compound & symmetry & case & theory & remark & result \\
\hline
dehydrated amorphous SiO2 with strained, exposed Si sites and 1.4 free OH/nm² & - & surface Si atom (bonded to 3 O, and to O of the adsorbate; 1.5 Å below the adsorbate-free surface's top heavy atom) beside reacted BuPO3H2 (split into C4H10O3P (on Si) and H (on O)), coverage 0.69 per nm² & HSE06 ΔSCF on r2SCAN+rVV10 geometries & its lab check passed, but had no case like this; one small patch, and a learned potential made the glass; the surface is metastable, as it has a lower form; other products may be lower & Si 2p3/2 binding energy (referenced to the vacuum level of the adsorbate-free surface, calibrated to one measured line) 109.21 eV; Si 2p3/2 binding energy shift relative to the substrate peak 0.36 eV \\
HCOOH* → COOH* + H* on Rh(111) & - & - & RPBE//rev-vdW-DF2 & the saddle is mainly another motion than the bond's breaking & forward barrier Ea,fwd, referenced to the adsorbed reactant 0.62 eV; ETS − E(gas-phase reactant) 0.53 eV \\
surface reaction C2H2(ads) + O(ads) → CHC(ads) + OH(ads) on Mo(110) & - & - & optB88-vdW//rev-vdW-DF2 & not checked against measurements & ΔE of reaction with adsorbates at infinite separation 1.10 eV \\
tetragonal P42/nmc Hf0.5Zr0.5O2 co-doped with Y on 6.25% of cation sites and F on 3.12% of anion sites & - & stress-free, one quasi-random Hf15Zr15Y2O62F2 cell & DFT-LDA & not checked against measurements & min(apc, bpc, cpc) 5.037 Å; intermediate edge length of the pseudocubic cell 5.047 Å; max(apc, bpc, cpc) 5.118 Å \\
amorphous-phase HfO2, θ(F) = 6.7 nm⁻² & - & ligand transfer F* + AlCl2(CH3) → Cl* + AlFCl(CH3), which hands Cl to a top Hf atom (originally bonded to 5 F and 1 O), 1.19 nm² cell & r2SCAN+rVV10 & this method missed its lab check on barriers; a higher saddle may lie on the way; one patch of a glass that a learned potential made; the surface is metastable, as it has a lower form & reaction barrier with respect to the adsorbed reactant 0.51 eV; transition-state energy vs. reactants at infinite separation -1.72 eV; ETS − E_products(ads) 0.38 eV; overall barrier including desorption (largest rise from any state to a later one) 2.23 eV \\
gas-phase dissociative ionization e⁻ + Te(iPr)2 → Te(iPr) + iPr⁺ + 2 e⁻ & - & - & ωB97M-V//ωB97X-D3(BJ) & not checked against measurements; a structure keeps a stray imaginary mode & 0 K thermochemical threshold energy 9.26 eV \\
diffusion of the Ti vacancy along the coincidence interface of C54 TiSi2(001) with Si-terminated 3C-SiC(111) & - & matched at 3:7 surface cells, rotated by 10.7°, SiC strained by 1.6% and 1%, with a the shortest axis and c the longest & GGA-PBEsol & the same calculation in r2SCAN missed its lab check; an idealized interface; may depend on the cell's width & diffusion barrier along [110] 3.25 eV; Ea for in-plane migration perpendicular to [110] 3.25 eV; minimum migration barrier over directions, relative to the bulk value -0.59 eV; migration barrier in the easiest direction minus the bulk's, plus the segregation energy -2.58 eV \\
copper dialuminide (CuAl2) & I4/mcm & suspended (110)-oriented film, 0.99 nm in thickness,, 9 atomic layers, both faces Al-terminated and cut 1.35 Å above the next Al layer, with 4.9 O atoms/nm² adsorbed in an ordered layer on the top face, 300 K, current along [001] & PBEsol on rescaled r2SCAN geometries & not checked against measurements & ballistic conductance per unit width G/W 7.20 G₀/nm; ballistic Landauer conductance per cross-sectional area G/A 0.563 ×10¹⁵ S/m²; ballistic conductance per unit area relative to bulk 0.492; σ/σ_bulk in the constant relaxation time approximation with τ = τ_bulk 0.295; ballistic conductance normalised by that of the bare film for the same transport direction 0.607 \\
low-density amorphous InGaZnO4 (5.53 g/cm³) & - & Ga atom (bonded to 4 O at 1.82 to 1.85 Å), defect-free, quenched sample 8 & HSE06 on r2SCAN geometries & such values missed their lab check; a learned potential made the glass & C_Q(⁷¹Ga) -7.7 MHz \\
an isolated pair of neutral Li and K atoms & - & lowest electronic state found, positive if the K end is positive & scalar-relativistic r2SCAN & - & electric dipole moment at an internuclear distance of 0.6 Å 1.39 D; electric dipole moment at an internuclear distance of 0.7 Å 4.12 D; electric dipole moment at an internuclear distance of 0.8 Å 4.64 D; electric dipole moment at an internuclear distance of 0.9 Å 4.75 D; electric dipole moment at an internuclear distance of 1 Å 4.66 D; electric dipole moment at an internuclear distance of 1.1 Å 4.49 D \\
gas-phase electron-impact dissociative ionization GaHCl + e⁻ → Cl⁺ + GaH + 2e⁻ & - & - & PBE0-D3(BJ)//ωB97X-D3(BJ) & not checked against measurements & 0 K thermochemical threshold energy 15.99 eV \\
gaseous IrH3 & - & name: iridium trihydride & binary-encounter-Bethe (BEB) theory on Hartree-Fock orbitals with an ωB97M-V threshold & not checked against measurements; its ionization threshold is unsure; Hartree-Fock's electronic state may differ from DFT's; may be too high, from the shift of the highest orbital & maximum total EI cross section 9.14 Å²; electron energy at the ionization cross section maximum 63 eV \\
OH-terminated α-Al2O3(0001) with 15.3 bridging OH nm⁻² & - & band of the O-H stretch of weakly hydrogen-bonded OH bonded to two Al (3 modes per cell) at the reacting site after the step O-H* + HfCl4 → O-HfCl3* + HCl, 1.4 nm² cell & r2SCAN+rVV10 & such values missed their lab check in r2SCAN+rVV10; the product may have lower forms & lower end of the band's harmonic frequency range 3708 cm-1; ω_harm (highest mode of the band) 3738 cm-1; ν̃_harm (E ⊥ surface) 3727 cm-1; harmonic vibrational wavenumber for polarisation in the surface plane 3721 cm-1 \\
gaseous BrCN & - & name: cyanogen bromide & ωB97M-V//ωB97X-D3(BJ) & - & E(cation//cation) − E(cation//neutral) -0.11 eV \\
the gas-phase reaction [ZnCl(OiPr)]2 → 2 ZnCl(OiPr) & - & - & a collision-limit estimate on r2SCAN-D4//PBE0-D3(BJ) & not checked against measurements & log10 k∞ (s⁻¹), upper bound, 200 °C -1.6; log10 k∞ (s⁻¹), upper bound, 300 °C 2.1; log10 k∞ (s⁻¹), upper bound, 400 °C 4.6 \\
solution-phase oxidation by HO2⁻ of the Ge–Si linkage in Ge(SiH3)(OH)2–SiH3 (a cluster mimicking SiGe, with water as solvent) & - & 3 further explicit waters, etchant at 1 mol/L, a second alternative to the lowest path found, multistep oxidation & PBE0-D3(BJ)/SMD//B3LYP-D4 & this method missed its lab check; rough, as a constrained structure stands in for a saddle; ωB97M-V's barriers for Ge and SiGe are far above those from measured etch rates & ΔG‡(25 °C, largest rise from reactants or any earlier minimum) 27.1 kJ mol⁻¹ \\
bare Cu(111) & - & ordered monolayer of the phosphonic acid C10H6F17O3P (R-PO(OH)2 → RPO3* + H2, R = 1H,1H,2H,2H-perfluorodecyl), 3.04 molecules per nm², 1 per cell & optB88-vdW on rev-vdW-DF2 geometries & not checked against measurements & reaction energy per molecule relative to the uncoated surface and gas-phase molecules (negative = favorable) -1.82 eV \\
gas-phase dissociative electron attachment e⁻ + guan → (CH3)2CHNC(N(CH3)2)NC(CH3)2⁻ + H & - & parent molecule: the neutral radical of the N,N'-diisopropyl-2-dimethylamidoguanidinato ligand & ωB97M-V//ωB97X-D3(BJ) & not checked against measurements & 0 K thermochemical threshold energy 1.46 eV \\
B1 magnesium oxide & - & Zn_{Mg}, charge 0 & r²SCAN & such values missed their lab check & O 1s binding-energy shift from the defect-free crystal in the initial-state approximation (average of 6 atoms 2.1 Å from the defect center) 0.15 eV \\
zinc-blende SiGe & F-43m & P on Ge's site next to a vacancy of Si, an ordered alloy, charge -2, spin 1/2, about Cs symmetry, nucleus: Si with 4 Ge at 2.40 to 2.44 Å, 4.44 Å from the atom with the most spin, mean of 2 alike & HSE & - & atomic spin population (Voronoi partitioning) 0.011 electrons; s-orbital spin population in the atom's PAW sphere 0.001 electrons; net p-electron spin within the atom's projector augmented-wave sphere 0.005 electrons \\
amorphous InGaZnO_x (In/Ga/Zn molar ratio 2/1/2) & - & random atom, defect-free & LAK ΔSCF on r2SCAN geometries & not checked against measurements; a learned potential made the glass & In 3d binding energy minus its mean over In atoms in the defect-free film, highest of 8 sites 0.22 eV; 1σ spread of the In 3d core-level binding-energy shift over 8 sites 0.22 eV; mean O 1s core-level binding-energy shift over 32 sites (relative to the O mean in the defect-free film) -0.09 eV; O 1s core-level binding energy shift relative to the O average in the defect-free film (minimum over 32 sites) -0.72 eV; O 1s binding energy minus its mean over O atoms in the defect-free film, highest of 32 sites 0.51 eV; 1σ spread of the O 1s core-level binding-energy shift over 32 sites 0.32 eV \\
near-interface Si dangling bond backed by three N, Si3N4 on the polar faces of GaN & - & 5.1 Å into the amorphous Si3N4 from interface 2, the N face, (000-1), of GaN against Si3N4, total charge 0, reaction: Si• + HF → Si-F + H & HSE & one path at one site in one model; not checked against measurements & energy of the reaction-path end point relative to the neutral dangling bond and HF at infinite separation -0.33 eV; reaction energy ΔEr with non-interacting reactants and non-interacting products -0.54 eV \\
isolated neutral Ti–Pb atom pair & - & lowest electronic state found, head-on collision, by centre-of-mass energy & scalar-relativistic LDA & not checked against measurements; lacks spin-orbit coupling, which matters here & minimum internuclear distance at a collision energy of 1 eV 1.962 Å; minimum internuclear distance at a collision energy of 3 eV 1.868 Å; minimum internuclear distance at a collision energy of 10 eV 1.677 Å; minimum internuclear distance at a collision energy of 30 eV 1.444 Å; minimum internuclear distance at a collision energy of 100 eV 1.152 Å \\
gas-phase dissociative electron attachment e⁻ + CH2=CMeCOOMe → CH3C(CH2)CO⁻ + OCH3 & - & parent molecule: methyl methacrylate & B2GP-PLYP-D3(BJ)//ωB97X-D3(BJ) & not checked against measurements; a ground state's spin is unsure & 0 K thermochemical threshold energy 3.76 eV \\